cubic K2TeCl6(211) surface, terminated by KCl (out of K2TeCl2), with a half layer of Cl and K2TeCl2 beneath, from the bulk band edges
functional: r2SCAN+rVV10
EA: 3.69 eV

cubic BaZrO3 (Pm-3m), Cl on O's site
functional: r2SCAN with HSE06 band edges
remark: further charges may be stable
(+/0) defect level above the top of the valence band: 4.69 eV
(+/0) defect level below the bottom of the conduction band: 0.00 eV